Formula, Space group, System, Theory, Remark, Result
reaction cyclo[CH2CH2CH2CH2CH2CH2]* → cyclo[CH2CH2CH2CH2CH2CH]* + H* on Al-terminated γ-TiAl(110), -, -, harmonic transition-state theory on optB88-vdW//rev-vdW-DF2, the same calculation in rev-vdW-DF2 missed its lab check on barriers; a lower minimum than the products' lies just after the saddle, "log10 of the backward rate constant in s⁻¹ (300 °C, per site at unit coverages) 1.9"
L12 Al3Sc, Pm-3m, Mo on Al's site, DFT-r2SCAN, not checked against measurements, relaxation volume 2.6 Å³; slope of the formation energy with tensile biaxial strain in the (001) plane (minimum over orientations) -48 meV/%; slope of the formation energy with tensile biaxial strain in the (001) plane (maximum over orientations) 24 meV/%; slope of the formation energy with tensile strain under uniaxial stress along [100] (minimum over orientations) -49 meV/%; slope of the formation energy with tensile strain under uniaxial stress along [100] (maximum over orientations) 10 meV/%
a-InZnO (In:Zn = 1:3), -, "O atom (bonded to 1 In and 2 Zn; 1.50 Å from the defect) at interstitial H (charge -1; as a hydroxyl; nearest metals Zn at 2.3 Å, Zn at 2.4 Å, In at 2.7 Å, Zn at 2.7 Å and Zn at 2.8 Å)", LAK on r2SCAN geometries, "such values missed their lab check; a learned potential made the glass; it may ionize in a larger cell; metals trap two of the electrons, and in HSE06 such forms are almost never as stable as charge +1", quadrupole coupling C_Q of ¹⁷O 3.85 MHz
gaseous FeMe, -, name: methyliron, r2SCAN-D4//ωB97X-D3(BJ), not checked against measurements, vertical ionization energy 7.19 eV; adiabatic ionization energy 7.17 eV; vertical electron affinity 0.76 eV; adiabatic electron affinity 0.81 eV; anion vertical detachment energy 0.89 eV